HSE06 on r²SCAN geometries gives interstitial Ir in amorphous AlN (q = 0 e, averaged over the simulation cells) (remark: not checked against measurements; a learned potential made the glass; a lower path may be missing) a barrier for 10 Å migration out of its deepest site of 3.73 eV.
rev-vdW-DF2 predicts that atomic Cl on IrSi(011), Si termination, axis convention b < a < c, precovered by 19.1 Ir per nm² (slab area 1.57 × 10⁻¹⁴ cm² per cell) (remark: this method missed its lab check on clean surfaces) has an adsorption energy E_ads (negative = bound) of -3.36 eV and a ΔE_ads relative to the clean surface (positive = weaker adsorption) of 0.28 eV.
r2SCAN gives an O atom (bonded to 2 In and 1 Ga; 3.55 Å from the defect) at an O vacancy holding one H (charge +1; as H on metal; the missing O was bonded to 1 In and 2 Ga; nearest metals Ga at 1.9 Å, In at 2.2 Å, Ga at 2.4 Å, Ga at 2.9 Å and Ga at 3.5 Å) in a-InGaO (In:Ga = 1:1) (remark: not checked against measurements; a learned potential made the glass; without the cell's charged background, about 0.2 eV higher per unit of positive charge; with the core hole its sign may differ) an initial-state oxygen 1s core-electron binding energy minus its mean value in the film without defects of 0.19 eV and an initial-state O 1s core-level shift (CLS) from the same atom's binding energy in the pristine structure of 0.28 eV.
LAK on r²SCAN geometries gives a Zn atom (bonded to 4 O; 2.32 Å from the defect) at an O vacancy holding one H (charge +1; as H on metal; the missing O was bonded to 2 In and 2 Zn; nearest metals Zn at 1.9 Å, In at 2.1 Å, In at 2.2 Å, Zn at 2.3 Å and Zn at 3.0 Å) in a-InZnO (In:Zn = 1:1) (remark: such values missed their lab check; a learned potential made the glass) a ⁶⁷Zn NQCC (C_Q) of -18.2 MHz.
r²SCAN+rVV10 predicts that an initially bare α-MoO₃(010) slab carrying 7.0 adsorbed HF per nm² (periodic surface cell, 1.29 nm² in area) (remark: a rebuilt layer, which a real surface needn't reach; the slab may be too thin) has a mean Bader charge per added fluorine atom bonded to 1 Mo of -0.62 e and a mean F-Mo bond length for added F bonded to 1 Mo of 1.873 angstrom.
ωB97M-V/SMD//B3LYP-D4 with 12 explicit outer waters gives [Bi(NH₂OH)(H₂O)₇]³⁺(aq) + NH₂OH(aq) ⇌ [Bi(NH₂OH)₂(H₂O)₆]³⁺(aq) + H₂O (ligand, in any protonation state: hydroxylamine) (remark: this method missed its lab check; the method's mean absolute error on like measurements is 2.5 log units) a binding constant expressed as log10 K at 25 °C of 3.1 and a ΔrG⦵(25 °C) of -17.8 kJ/mol.
HSE06 gives an added F atom (bonded to 1 Si at 1.68 Å and 1 Ga at 2.09 Å with an angle of 120°; 1.0 Å into the amorphous SiO2 from the interface at the Ga face (0001) of GaN) at an O vacancy with added F (charge 0; spin moment 1 μB; 1.0 Å into the amorphous SiO2 from the interface at the Ga face (0001) of GaN) in a stack of SiO₂ on the polar planes of GaN (remark: one small model of the interface) a ground-state IAO charge of F of -0.47 e.
DD-r²SCAN predicts that nitrogen replacing oxygen in orthorhombic hafnium(IV) oxide [Pca2₁] (O site with 4 Hf ligands, mean bond length 2.18 Å, net spin moment 0 μB when the charge is +5 and 1 μB when it is +4, metastable geometry at charge +4) (remark: it has rearranged away from the named sites; one charge is never the lowest (negative U); an unsure charge correction; a lower structure may be missing; such values missed their lab check) has a Franck–Condon shift dFC in charge state +5, from the geometry of charge state +4 of 1.47 eV, a S (q = +5, from the q = +4 geometry) of 70, a ħΩ (charge +5, +5/+4 configuration coordinate) of 18 meV, a Franck–Condon shift dFC in charge state +4, from the geometry of charge state +5 of 1.44 eV, a S (q = +4, from the q = +5 geometry) of 65 and a ħΩ (charge +4, +5/+4 configuration coordinate) of 19 meV.
ωB97M-V/SMD//B3LYP-D4 predicts that the aqueous cleavage of the Si-O bond of Si(OSiH3)3-OSiH3 (a cluster model of SiO2) by HF with HCl (3 further explicit waters, etchant at 1 mol/L, its parts already together, associative path) (remark: this method missed its lab check) has an Eel(reactant complex) − Eel(separated reactants) of -40.3 kJ/mol, a TS1 electronic energy relative to infinitely separated reactants (Si-F bond forming, 2 H transfers) of -11.6 kJ/mol, a ΔE_elec of the first intermediate (adduct) vs. separated reactants of -31.0 kJ/mol, an electronic energy ΔE of the second TS (transfer of H) measured from the separated reactants of -29.4 kJ/mol, an INT2 (adduct) electronic energy relative to infinitely separated reactants of -35.4 kJ/mol and an electronic energy of the third transition state (Si–O bond breaking) with respect to the separated reactants of -35.0 kJ/mol.
r2SCAN predicts that a Ga atom (bonded to 4 O; 3.89 Å from the defect) at interstitial H (charge -1; as H on metal; nearest metals Zn at 1.7 Å, Zn at 1.8 Å, Zn at 1.9 Å, Zn at 2.6 Å and Zn at 3.3 Å) in amorphous Ga-Zn oxide (Ga:Zn = 1:2) (remark: such values missed their lab check; a learned potential made the glass; usually not the lowest form at this charge; the sign means little, as η is near 1) has a nuclear quadrupole coupling constant C_Q of ⁷¹Ga of 11.7 MHz and an asymmetry parameter of the nuclear quadrupole interaction of 0.92.
rev-vdW-DF2 predicts that Si₂H₆* dissociation to SiH₃SiH₂* + H* on the Ti₅Si₃(0001) surface exposing both Si and Ti (remark: not checked against measurements; the program warned about an electronic state) has a reaction energy with each species adsorbed separately of -1.43 eV.
RPBE on r²SCAN geometries predicts that W on Al's site in Ru2Al3 [I4/mmm] (the lowest of the inequivalent sites, rich limits set by the pure elements or spontaneous vacancies, ignoring other compounds) (remark: not checked against measurements) has a defect formation energy of dissolved W, Ru-rich chemical potentials, bulk W reference of -0.20 eV and a defect formation energy of dissolved W, Al-rich chemical potentials, bulk W reference of 0.92 eV.